## Y2Pt5B in Cm
r²SCAN results
elastic constant C44: 35.6 GPa
elastic constant C55: 47.5 GPa
elastic constant C66: 34.3 GPa
elastic constant C15: -5.2 GPa
elastic constant C25: -6.3 GPa
elastic constant C35: -26.1 GPa

## C2H3CuN4S in P21/c, No. 14
r²SCAN+rVV10 results
calculated band gap Eg: 2.45 eV

## Pm6US12 in R-3, No. 148
r²SCAN+rVV10 results
remark: 4f levels left out
calculated direct gap Eg^dir: 0.87 eV
calculated band gap with SOC: 0.68 eV
calculated minimum vertical band gap in the presence of SOC: 0.70 eV

## Ti3Mn2Pt in P4/mmm
r²SCAN results
Fermi-level DOS projected onto Ti 3d orbitals (per eV per Ti atom): 0.18
Fermi-level DOS projected onto Mn 3d orbitals (per eV per Mn atom): 0.24
Fermi-level DOS projected onto Pt 5d orbitals (per eV per Pt atom): 0.17

## ScZrAu2Zn2 in P-3m1
r²SCAN results
scandium 3d occupation number per atom: 2.0
Sc 3d-band center vs. EF (occupied states): -2.03 eV
zirconium 4d occupation number per atom: 3.4
Zr 4d-band center vs. EF (occupied states): -2.13 eV
gold 5d occupation number per atom: 9.6
Au 5d-band center vs. EF (occupied states): -5.14 eV

## K6CaCl8 in Fm-3m, No. 225
r²SCAN+rVV10 results
EFG Vzz (K): 0.91 ×10²¹ V/m²
η of the EFG at K: 0.65
absolute value of the nuclear quadrupole coupling constant of potassium: 1.32 MHz
highest nuclear quadrupole resonance frequency of potassium: 0.705 MHz
EFG Vzz (Ca): 0.00 ×10²¹ V/m²

## Cs4CaCd3Br12 in Im-3m, No. 229
r²SCAN+rVV10 results
mean net atomic charge of Cs from Bader analysis: 0.87 e
mean net atomic charge of Ca from Bader analysis: 1.54 e
mean net atomic charge of Cd from Bader analysis: 1.11 e
mean net atomic charge of Br from Bader analysis: -0.70 e

## W4Al11 in P-1
r²SCAN results
elastic constant C24: -10.6 GPa
elastic constant C25: -3.2 GPa
elastic constant C26: -8.9 GPa
elastic constant C34: 10.4 GPa
elastic constant C35: 4.1 GPa
elastic constant C36: 19.7 GPa

## Ac2Ta2O7Cl2 in C2/m
HSE06 results
calculated direct gap Eg^dir: 4.54 eV
calculated band gap with SOC: 4.37 eV
calculated minimum vertical band gap in the presence of SOC: 4.48 eV

## Pt2GaCrO8 in Cmmm, No. 65
r²SCAN results
absolute value of the nuclear quadrupole coupling constant of chromium: 24.1 MHz
highest nuclear quadrupole resonance frequency of chromium: 13.1 MHz

## tin diselenide in Ibam, No. 72
r²SCAN+rVV10 shifted to the HSE06 gap results
index of refraction for a-polarized light (589 nm): 2.66
nb(589 nm): 2.58
refractive index for 589 nm light polarised parallel to the c-axis: 2.87
observed: SnSe2 (P-3m1): refractive index = 3.26 (in the basal plane), refractive index = 2.88 (along c)

## TiO2(B) in C2/m
r²SCAN results
bulk modulus divided by modulus of rigidity: 2.96
longitudinal wave velocity: 8.82 km/s
vt: 4.26 km/s
mean sound speed: 4.79 km/s
Debye temperature θD: 625 K
κph,min: 1.9 W/m·K
observed: TiO2 (rutile, P42/mnm): longitudinal speed of sound = 9.262 km/s (single crystal, 298 K, Hill average from single-crystal constants, ultrasonic pulse), transverse speed of sound = 5.076 km/s (single crystal, 298 K, Hill average from single-crystal constants, Brillouin scattering), Debye temperature = 758 K (single crystal, calorimetric, low-temperature limit, helium range)